{"formula": "cobalt(0001)/lithium gallate (100) interface", "xc": "r2SCAN+rVV10", "equilibrium interface separation d_eq [Å]": 1.86}
{"formula": "ruthenium aluminide (110)/baddeleyite-type zirconia(1̄11) interface", "xc": "r2SCAN+rVV10", "equilibrium interface separation d_eq [Å]": 1.35}
{"formula": "palladium(001)/corundum-type indium oxide (011̄2) interface", "xc": "r2SCAN+rVV10", "equilibrium interface separation d_eq [Å]": 2.04}
{"formula": "vanadium(110)/aluminum fluoride (011̄2) interface", "xc": "r2SCAN+rVV10", "equilibrium interface separation d_eq [Å]": 1.42}
{"formula": "nickel(111)/Zr-ended strontium zirconate (101) interface", "xc": "r2SCAN+rVV10", "equilibrium interface separation d_eq [Å]": 2.09}
{"formula": "Mo(110) on ZrO2(111) (baddeleyite structure)", "xc": "r2SCAN+rVV10", "equilibrium interface separation d_eq [Å]": 1.45}
{"formula": "TiN(001) on Ta2O5(110) (B-type pentoxide structure)", "xc": "r2SCAN+rVV10", "equilibrium interface separation d_eq [Å]": 2.03}
{"formula": "chromium(110)/tetragonal zirconia-type hafnium oxide (101) interface", "xc": "r2SCAN+rVV10", "equilibrium interface separation d_eq [Å]": 1.20}
{"formula": "lead(111)/bixbyite-type indium oxide (110) interface", "xc": "r2SCAN+rVV10", "equilibrium interface separation d_eq [Å]": 2.38}
{"formula": "antimony(0001)/scandium disilicate (110) interface", "xc": "r2SCAN+rVV10", "equilibrium interface separation d_eq [Å]": 2.58}
{"formula": "copper(111)/tungsten trioxide (001) interface", "xc": "r2SCAN+rVV10", "equilibrium interface separation d_eq [Å]": 1.47}
{"formula": "silver(001)/yttrium fluoride (111) interface", "xc": "r2SCAN+rVV10", "equilibrium interface separation d_eq [Å]": 2.08}
{"formula": "indium(101)/lanthanum scandate (100) interface", "xc": "r2SCAN+rVV10", "equilibrium interface separation d_eq [Å]": 2.29}
{"formula": "tin(100)/yttrium phosphate (100) interface", "xc": "r2SCAN+rVV10", "equilibrium interface separation d_eq [Å]": 2.45}
{"formula": "Sb(0001) on Li2SiO3(100) (lithium metasilicate structure)", "xc": "r2SCAN+rVV10", "equilibrium interface separation d_eq [Å]": 3.12}
{"formula": "silver(111)/lithium chloride (001) interface", "xc": "r2SCAN+rVV10", "equilibrium interface separation d_eq [Å]": 3.18}